a-InGaZnO (In:Ga:Zn = 1:4:1), O atom (of a hydroxyl; neighbours Ga at 1.96 Å (which has 5 O), In at 2.26 Å (6 O); H at 0.993 Å; 0.99 Å from the defect) at interstitial H (charge -1; as a hydroxyl; nearest metals Ga at 2.6 Å, In at 2.7 Å, In at 2.8 Å, In at 2.9 Å and Zn at 2.9 Å) by HSE06 on r2SCAN geometries (remark: such values missed their lab check; a learned potential made the glass; metals trap two of the electrons, and in HSE06 such forms are almost never as stable as charge +1; includes a lasting rearrangement of the glass) -> C_Q (e²qQ/h) of ¹⁷O -4.63 MHz, quadrupole asymmetry parameter η 0.32
a-InGaZnO₄ cooled at a rate of 3 × 10¹² K/s, O atom (bonded to 1 In, 1 Ga and 1 Zn; 3.99 Å from the defect) at interstitial H (charge -1; as a hydroxyl; nearest metals Ga at 2.2 Å, In at 2.5 Å, Zn at 2.6 Å, Ga at 2.7 Å and Ga at 2.8 Å) by LAK on r2SCAN geometries (remark: such values missed their lab check; a learned potential made the glass; it may ionize in a larger cell; metals trap two of the electrons, and in HSE06 such forms are almost never as stable as charge +1; includes a lasting rearrangement of the glass) -> C_Q (e²qQ/h) of ¹⁷O 4.88 MHz